Calculated properties

Zr2BN (Cmcm), (100) surface, 8.3 Å film
functional: HSE
DOS within ~0.2 eV of EF: 0.319 states/eV per atom

Hf2Ti2C3N (R-3m), (11-20) slab, 7.9 Å thick
functional: HSE
DOS within ~0.2 eV of EF: 0.211 states/eV per atom